Simulation summary

monoclinic Rh₂Ga₉ [Pc, monoclinic] by r2SCAN => bare plasma frequency ωpl 2.97 eV, rms band velocity at the Fermi level 5.01 ×10⁵ m/s, ρ0λ product 30.8 ×10⁻¹⁶ Ω m², min. plasma freq. 2.47 eV, largest principal value of ωp 3.33 eV, product of resistivity and electron mean free path along the most favourable axis 25.9 ×10⁻¹⁶ Ω m²
tetragonal La₈Bi₅Te [I4̄, tetragonal] by r2SCAN+rVV10 => inverse volume compressibility 49.0 GPa